Simulation summary

## tetragonal Al4Ga2PdY(1 0 2) surface (space group P4/mmm, tetragonal), outermost layer Al, subsurface Ga
DFT-r2SCAN results
work function: 4.43 eV